According to r2SCAN meta-GGA, In$_{2}$AlNP$_{2}$ [#119] (remark: without LO-TO splitting) has a highest-frequency Γ mode without LO–TO splitting of 480 cm-1.